DFT results

1. saddle point for cleavage of the Al-O bond of the AlCl2(H2O)-OAl(OH)2(H2O) model cluster of Al2O3 by H2O, in aqueous solution, 3 further explicit waters, in pure water, hydrolysis; at this point: Al-O breaks: ωB97M-V/SMD//B3LYP-D4 Wiberg index of the scissile Al–O bond to the leaving group 0.08, IAO atomic charge at the Al centre 1.23 e, IAO-derived partial atomic charge on the O being displaced -0.91 e